Simulation summary

amorphous SiO2 surface with OSiMe3 and OH coverages of 2.1 and 2.1 nm⁻², respectively, etch step (*O)3Si(OH) + HCl(g) → (*O)2SiCl(OH) + *OH (HCl breaking the Si-O back bond), surface Si with pre-reaction bonds to O of 1.61, 1.61, 1.62 and 1.65 Å, of which the 1.65 Å one breaks, lateral cell area 1.45 nm² by transition-state theory on HSE06-D3(BJ)//r²SCAN+rVV10 with a ωB97M-V cluster correction (remark: r2SCAN+rVV10 missed its lab check on barriers; one patch of a glass that a learned potential made; one site of one small amorphous model; the reference surface relaxed to a lower form) -> log10 of the forward rate per vacant site (s⁻¹) from the gas at a reactant partial pressure of 1 Torr and 25 °C -29.5, log10 of the forward rate per vacant site (s⁻¹) from the gas at a reactant partial pressure of 1 Torr and 250 °C -15.9, log10 of the forward rate per vacant site (s⁻¹) from the gas at a reactant partial pressure of 1 Torr and 600 °C -8.6, log₁₀[k(25 °C)/s⁻¹] for reaction from the adsorbed complex -24.2, log₁₀[k(250 °C)/s⁻¹] for reaction from the adsorbed complex -8.7, log₁₀[k(600 °C)/s⁻¹] for reaction from the adsorbed complex -0.5
otherwise H-covered Si(001)-2×1 with rebonded SB steps, reaction Si2H6(g) → SiH3* + SiH3* (dissociative adsorption; SiH3 goes to the Si atom and SiH3 to the Ge atom) at two neighbouring rebonded atoms at a step's foot (bare Si and bare Ge), 4.73 nm² cell by transition-state theory on r²SCAN+rVV10 (remark: this method missed its lab check on barriers) -> log10 of the rate in s⁻¹ per unoccupied site for gas-phase reactant at 1 Torr crossing the barrier at 400 °C 2.6, log10 of the rate in s⁻¹ per unoccupied site for gas-phase reactant at 1 Torr crossing the barrier at 600 °C 2.5, log10 of the rate in s⁻¹ per unoccupied site for gas-phase reactant at 1 Torr crossing the barrier at 800 °C 2.5, log10 of the rate in s⁻¹ per unoccupied site for gas-phase reactant at 1 Torr crossing the barrier at 1000 °C 2.5, lg(k/s⁻¹), adsorbed state → TS, at 400 °C 9.5, lg(k/s⁻¹), adsorbed state → TS, at 600 °C 10.1